{"formula": "Sr3Rh2Sn7 intermetallic", "sg": "Cmmm, #65", "case": "(111) slab", "xc": "r2SCAN", "surface energy γ [J/m^2]": 0.72}